First-principles data

Crystal; Symmetry; System; Method; Remark; Result; experiment
CrGeSbO6; P42nm; -; r2SCAN+U; -; "ρ 6.15 g/cm^3; energy relative to the most stable decomposition products -1 meV/atom"; -
GeMg6O8; No. 225; -; hybrid DFT (HSE06); -; volume 9.8 Å³/atom; -
CsLiB2C14; Pmm2; -; DFT (r2SCAN); -; "elongation of the equilibrium morphology 1.07; proportion of the equilibrium particle surface occupied by the dominant facet type 78 %; average surface energy γ_avg of the Wulff particle 0.73 J/m2"; -
Mg4Ga6Se13; I-43m; -; r2SCAN+rVV10; -; net spin moment 0.00 μB per atom; -
BaKNiO6U; No. 129; -; hybrid DFT (HSE06); -; theoretical E_gap 1.79 eV; -
wolframite InTaO4; P2/c; start: r²SCAN; G0W0@r2SCAN; -; "smallest direct quasiparticle gap from G0W0 on top of r2SCAN 5.96 eV; r2SCAN-based G0W0 direct–fundamental gap difference 0.22 eV"; -
S12Se11Sn2W8; No. 147; -; r2SCAN+rVV10; -; "G 21 GPa; E 55 GPa"; -
Mo2O9Ra3; No. 8; -; r2SCAN+U; -; "ρ 7.73 g/cm^3; energy relative to the most stable decomposition products 21 meV/atom"; -
Os2TaAl; Fm-3m; (221) surface; r2SCAN+rVV10; -; E_surf 3.88 J/m2; -
Li12Cu10Te11; C2; -; r2SCAN+rVV10; -; volume 18.8 Å³/atom; -
β-copper(I) aluminate(100) slab; -; -; DFT (r2SCAN); -; E_surf 1.24 J/m2; -
Mg8Hg4Ti8O11; R-3m; -; DFT (r2SCAN); -; "ρ 6.64 g/cm^3; energy relative to the most stable decomposition products 65 meV/atom; energy of cohesion 4.78 eV atom⁻¹; DOS at the Fermi level 0.16 per eV per atom"; -
In2Ir3Li3; No. 115; -; r2SCAN+rVV10; -; net spin moment 0.00 μB per atom; -
zinc blende ZnTe; -; -; an optimally tuned hybrid with spin-orbit coupling; -; theoretical E_gap 2.35 eV; band gap 2.3 eV (zincblende)
MgCu4Sn-type MgNi4Y; -; -; DFT (r2SCAN); -; "ρ 6.90 g/cm^3; energy relative to the most stable decomposition products -41 meV/atom; energy of cohesion 4.41 eV atom⁻¹; DOS at the Fermi level 0.60 per eV per atom"; -
Al4Ca4PrTb3Te16(100) slab; No. 2; -; r2SCAN+rVV10; -; E_surf 0.49 J/m2; -
Al3Ga5O14Pd; No. 8; -; DFT (r2SCAN); -; E_form -2.26 eV atom⁻¹; -
As5FHLa6O; No. 10; spin-unpolarized; r2SCAN+D4; -; E_form -2.03 eV atom⁻¹; -
CuNiO4V; No. 63; -; r2SCAN+rVV10; -; "G 56 GPa; E 150 GPa"; -
CoY; No. 194; -; DFT (r2SCAN); -; net spin moment 0.00 μB per atom; CoY (amorphous): saturation moment per atom 0.3 μB (film, 4.2 K)
MnSe3V2; No. 193; -; DFT (r2SCAN); -; E_form -1.01 eV atom⁻¹; -
brownmillerite AlMnO5Sr2(110) slab; -; -; DFT (r2SCAN); may be polar; E_surf 1.35 J/m2; -
H4P2Sr3; No. 166; -; r2SCAN+rVV10; -; volume 19.7 Å³/atom; -
Ir2NdSi2; No. 129; -; DFT (r2SCAN); -; "G 73 GPa; E 193 GPa"; -